{"formula": "HI adspecies on the Al termination of NiAl(100)", "xc": "RPBE//rev-vdW-DF2", "remark": "the same calculation in rev-vdW-DF2 missed its lab check; some starts fell apart, so it may be short-lived", "adsorption energy ΔE_ads (exothermic negative) [eV]": 0.02}
{"formula": "Al(C2H5)3 on Al/Ir-terminated IrAl(110) with 2.9 preadsorbed CH2CHCH2 per nm²", "case": "1.02 nm² of surface per periodic cell", "xc": "r2SCAN+rVV10//rev-vdW-DF2", "remark": "the same calculation in rev-vdW-DF2 missed its lab check on clean surfaces; an adsorbed state may be short-lived; it may split as it lands", "adsorption energy ΔE_ads (exothermic negative) [eV]": -1.24}